First-principles data

crystal & space group & system & theory & N(E) within ~0.2 eV of E$_{F}$ [states/eV per atom] & ⟨v$_{F}$⟩ [10⁵ m/s] & ħω_p (directional average) [eV] & ħω_p,ab [eV] & ω$_{p}$ ∥ c [eV] & direction-averaged ρλ [10⁻¹⁶ Ω m²] \\
\hline
TaVW$_{2}$ & No. 123 & lattice fixed to that of TaNbW$_{2}$ & PBEsol & 0.850 & 5.350 & 7.295 & 7.276 & 7.331 & 6.164 \\